DFT results

MACE-MPA-0 (machine-learned potential) predicts that HfSeH2 [No. 160] ((0001)-plane biaxial strain: -0.75%) has a lowest optical phonon frequency at Γ (imaginary shown as negative) of 149.6 cm⁻¹.
PBEsol predicts that In3AlAs2P2 [No. 156] has a formation enthalpy of -0.25 eV/atom.